With optB88-vdW//rev-vdW-DF2, we obtain for adsorbed Mo(CH3)Br3 on Mo(110) (remark: the same calculation in rev-vdW-DF2 missed its lab check; some starts fell apart, so it may be short-lived) a formation energy (against Mo(s), HBr(g), CH4(g) and H2(g)) of -5.15 eV. With r2SCAN on r2SCAN+rVV10 geometries, we obtain for a surface O atom (bonded to Mo of the adsorbate; 1.6 Å above the adsorbate-free surface's top heavy atom) beside reacted MoF6 (turned into F6MoO (with O from the slab, on Al)) on Al2O3 (amorphous, 7.2 surface F per nm²) (θ = 0.90 nm⁻²) (remark: one small patch, and a learned potential made the glass; the surface is metastable, as it has a lower form; other products may be lower) a Bader charge of O (ground state) of -0.61 e. With r2SCAN+rVV10, we obtain for the reaction Si-O + H2O → Si-OH + H-O of one molecule with one Si-O bond in organosilica glass (SiCOH) with Si:CH3 = 3:1 (model composition Si30C10O55H30) (at one 1.63 Å bond picked for a low product, with the attacked Si bonded to 3 O and 1 C, and the leaving O to 2 Si at an angle of 151° to the bond, at the transition state) (remark: the glass is a bond-switching model) an imaginary wavenumber with the rest of the glass held still of 773 cm-1, a distance from the attacked Si to the leaving O of 2.00 Å, a distance from the attacked Si to the molecule's O of 1.80 Å, a distance from the molecule's O to the transferred H of 1.21 Å and a distance from the leaving O to the transferred H of 1.20 Å. Calculations on the reaction O-H* + Ru(EtCp)2 → O-Ru(EtCp)* + EtCpH (Ru(EtCp)2 = bis(ethylcyclopentadienyl)ruthenium) at a full inhibitor layer of bis(dimethylamino)dimethylsilane (bound by SiMe2(NMe2)2 + 2 H* → SiC4H13N* + C2H7N; 2.0 per nm²), less one molecule per cell, on amorphous WO3 with an OH density of 4.1 nm⁻², as a model of native W oxide (1.46 nm² supercell, gas pressure 10 Pa) with transition-state theory on optB88-vdW//r2SCAN+rVV10 (remark: not checked against measurements; from a constrained structure, not a true saddle; one patch of a glass that a learned potential made; with estimated vibrations) yield a log10 of the net rate per site in s⁻¹, ignoring competing reactions (150 °C) of -9.2, a log10 of the net rate per site in s⁻¹, ignoring competing reactions (250 °C) of -6.6 and a log10 of the net rate per site in s⁻¹, ignoring competing reactions (350 °C) of -5.7. Calculations on Al(Me-amd)I2 adsorbed on Al/Ni-terminated NiAl(110) (Me-amd: N,N'-dimethylacetamidinate) with rev-vdW-DF2 (remark: some starts fell apart, so it may be short-lived) yield a Al-N bond length within the adsorbate of 2.03 Å and a longest Al-I bond length within the adsorbate of 2.78 Å. Calculations on cleavage through a sheet of B on Al sites in the (10-10) plane of AlN (space group P63mc) (wurtzite structure, 1.62 B per nm² or 1 per 4 primitive cells of the plane, neutral cell, cut between atomic planes 1.79 Å apart, with Al and N outermost on both sides, with B on the relaxed surface after cleaving) with r2SCAN yield a Bader charge of B of 2.23 e, a shortest B-N distance of 1.404 Å and a height of B above the outermost host atom of -0.52 Å. With r2SCAN+rVV10, we obtain for one He atom in amorphous TiO2 (at one cell's bottleneck, in a ring of 4 Ti and 4 O atoms, centred 1.87 Å from the nearest atom of the undisturbed glass, closest contact He to O 2.00 Å) (remark: a learned potential made the glass) a length of the hop over the barrier of 3.9 Å, a largest net move of an atom of the glass in the hop over the barrier of 0.2 Å, a barrier of that single hop from its shallower side (at coarser settings) of 0.38 eV and a barrier of that single hop from its deeper side (at coarser settings) of 1.05 eV. With harmonic transition-state theory on rev-vdW-DF2, we obtain for the elementary step WHO2Cl* + * → WO2Cl* + H* on W(110) (remark: this method missed its lab check on barriers) a log10 of the forward rate constant in s⁻¹ (200 °C) of 12.8, a log10 of the forward rate constant in s⁻¹ (300 °C) of 12.9, a log10 of the forward rate constant in s⁻¹ (400 °C) of 13.0 and a log10 of the backward rate constant in s⁻¹ (300 °C, per site at unit coverages) of 8.4. Calculations on the reaction MoCl5(g) + 2 SiHCl3(g) + 9/2 H2(g) → MoSi2(s) + 11 HCl(g) with rev-vdW-DF2 (remark: this method missed its lab check, putting depositions too far uphill) yield an electronic reaction energy of 3.69 eV, a reaction free energy with each gas at 1 bar (200 °C) of 1.41 eV, a reaction free energy with each gas at 1 bar (300 °C) of 0.93 eV and a reaction free energy with each gas at 1 bar (400 °C) of 0.47 eV. Calculations on an In atom (with a share of the trapped electrons; neighbours O at 2.17, 2.19 and 2.27 Å; nearest metal Zn at 2.76 Å; 1.35 Å from the defect) at an O vacancy (charge 0; the missing O was bonded to 2 In and 2 Zn; nearest metals In at 1.4 Å, Zn at 1.8 Å, Zn at 2.6 Å, In at 2.6 Å and Zn at 3.1 Å) in amorphous In-Ga-Zn-O (In:Ga:Zn = 5:1:3) with HSE06 on r2SCAN geometries (remark: such values missed their lab check, which had only other elements; a learned potential made the glass) yield a quadrupole coupling C_Q of ¹¹⁵In of 265 MHz and a field-gradient asymmetry η of 0.36. With r2SCAN+rVV10, we obtain for (Ga,Ta)-codoped Hf0.5Zr0.5O2 in the non-polar Pbcn phase, with Ga on 6.25% and Ta on 6.25% of cation sites (σ = 0, single SQS configuration, Hf14Zr14Ga2Ta2O64) an effective coordination number of Ta of 5.8, a mean bond length of Ta of 1.983 Å, an effective coordination number of O of 2.9 and a mean bond length of O of 2.072 Å. Calculations on aqueous Si–O scission in a Si(OH)2F-OSi(OH)3 cluster used to model SiO2 (H2O as the attacking species, F⁻ as the assisting anion) (microsolvated by 3 extra waters, 1 mol/L etchant, associative route) with ωB97M-V/C-PCM//B3LYP-D4 (remark: this method missed its lab check) yield a Gibbs energy barrier at 25 °C (largest rise from the reactants or any minimum reached first) of 52.8 kJ/mol and a log10 of the Eyring rate per bond in s⁻¹ (25 °C, 1 mol/L of etchant) of 3.5. With r2SCAN, we obtain for a gold atom occupying a zinc lattice site in indium gallium zinc oxide (ZnInGaO4) (space group R3m, no. 160) (remark: the spin is unsure) a unpaired electrons (charge +2) of 1, a unpaired electrons (charge +1) of 0.0, a unpaired electrons (charge 0) of 1, a unpaired electrons (charge -1) of 0.0, a local moment on the Au atom (charge +2, in its PAW sphere) of 0.22 μB and a local moment on the Au atom (charge 0, in its PAW sphere) of 0.49 μB. Calculations on the reaction O-H* + Ge2H6 → O-GeH2(GeH3)* + H2 on amorphous Si2N2O with 1.7 NH2, 3.4 OH and 3.4 NH per nm² (1.18 nm² cell) with HSE06-D3(BJ)//r2SCAN+rVV10 (remark: not checked against measurements; its edge-sharing tetrahedra may be unusually reactive; one patch of a glass that a learned potential made; the slab has a lower form) yield a reaction energy (from the separated reactants to the adsorbed products) of -0.36 eV, a reaction energy (from the separated reactants to the separated products) of -0.29 eV, a reaction energy (from the separated reactants to the separated products, with the surface annealed) of -0.37 eV and a desorption energy of the gaseous product of 0.07 eV. Calculations on the reaction H(g) + H* → H2(g) (abstraction by a radical) at a surface C atom at a step's edge on 4H-SiC(0001) with bilayer steps and an adsorbed H layer (2.62 nm² slab cell) with rev-vdW-DF2//r2SCAN+rVV10 (remark: r2SCAN+rVV10 missed its lab check on barriers) yield an activation barrier (from the adsorbed state) of 0.11 eV, a transition-state energy (relative to the separated reactants) of 0.01 eV, a reverse barrier (from the adsorbed products) of 0.40 eV and an overall barrier (largest rise from any state to a later one, desorption included) of 0.11 eV. With PBEsol, we obtain for A15 IrNb3 (geometry optimized at the r²SCAN level) a product ρλ of resistivity and mean free path (constant mean free path) of 12.7 ×10⁻¹⁶ Ω m². Calculations on SnO2 (tetragonal, P42/mnm) with 4.17% Bi occupancy of the Sn site (1.1×10²¹ cm⁻³) (neutral dopants in a periodic supercell, undoped r2SCAN lattice parameters, without SOC) with TASK on r2SCAN geometries (remark: not checked against measurements) yield a theoretical band gap of the undoped host of 2.653 eV. Calculations on a free-standing 0.78 nm diameter [001] nanowire of TiAl (space group P4/mmm) (indices of the four-atom cell, 12 atoms per repeat, as Al6Ti6) with r2SCAN (remark: magnetic here, unlike the bulk, perhaps spuriously) yield a mean change in bond length on relaxing from the ideal cut of -2.7 % and a largest distance between nuclei across the wire of 6.1 Å. With r2SCAN ΔSCF on r2SCAN+rVV10 geometries, we obtain for a surface O atom (bonded to Si, and to W of the adsorbate; 0.4 Å below the adsorbate-free surface's top heavy atom) beside the adsorbed product of the step O-H* + WCl5 → O-WCl4* + HCl on α-cristobalite SiO2 (101) with silanol number αOH = 4.9 nm⁻² (single silanols) (θ = 0.61 nm⁻²) (remark: its lab check passed, but had no case like this; the product may have lower forms) a core-level O 1s binding energy (from the vacuum level of the adsorbate-free surface, calibrated to one measured line) of 538.72 eV, a core-level O 1s binding-energy shift (relative to the substrate's own line) of 0.74 eV, an initial-state part of the O 1s shift (relative to the substrate's own line) of 1.85 eV and a final-state (screening) part of the O 1s shift (relative to the substrate's own line) of -1.11 eV. Calculations on a nitrogen interstitial in cubic dysprosia with DD-RSH-CAM (remark: the guest may have taken a host atom's site) yield a distance from the N atom to its nearest neighbour, Dy (charge -3) of 2.14 Å. Calculations on the oxidation reaction between H2O2(aq) and the silicon-germanium bond of Si(OSiH3)2(GeH3)-GeH3 (cluster representation of SiGe with its native oxide on top) (with 3 extra water molecules treated explicitly, 1 mol L⁻¹ etchant, oxidation via a multistep mechanism) with LC-ωPBE-D3(BJ)/SMD//B3LYP-D4 (remark: this method missed its lab check; in ωB97M-V/SMD it lies below a neighboring minimum, so is no barrier from that side) yield a Gibbs energy of the first transition state relative to the separated reactants (Si-O forms and H transfer, 25 °C) of 67.3 kJ/mol. With RPBE, we obtain for a fully strained (unrelaxed in-plane) epitaxial Ta layer on Al(100) (remark: the same calculation in r2SCAN+rVV10 missed its lab check on wetting) an energy per atom to add monolayer 1 from the unstrained bulk metal (negative if it wets) of 0.73 eV, an energy per atom to add monolayer 2 from the unstrained bulk metal of 0.02 eV, an energy per atom to add monolayer 3 from the unstrained bulk metal of 0.12 eV, a change in surface energy from the first monolayer, against the bulk metal of 1.41 J/m², a binding energy per atom of the first monolayer against free atoms (positive if bound) of 6.75 eV and an energy per atom to bury the first monolayer under the substrate's top layer of -0.92 eV. Calculations on a rhodium atom occupying a silicon lattice site in beta-silicon nitride (space group P63/m, no. 176) (spin-polarized, total moment 1 μB at charge state -4 and 0 μB at charge state -5) with HISS (remark: an unsure charge correction; such values missed their lab check) yield a vertical photoionization energy (electron release from charge -5) of 1.25 eV and a vertical emission energy if radiative (hole capture at charge -5) of 5.38 eV. With B2GP-PLYP-D3(BJ)//ωB97X-D3(BJ), we obtain for dissociative ionization of gaseous GeH2(CO) into GeH(CO) + H⁺ + 2 e⁻ by electron impact (remark: not checked against measurements) a thermochemical threshold energy at 0 K of 16.25 eV.